Simulation summary

* orthorhombic Ni3Al2 [No. 43], (100) surface plane, slab thickness = 4.2 Å: DFT-r2SCAN density of states within about 0.2 eV of the Fermi level 0.880 states/eV per atom
* cubic cesium hexabromouranate(IV) (Cs2UBr6) [No. 225]: DFT-r2SCAN largest spin moment on one atom 2.109 μB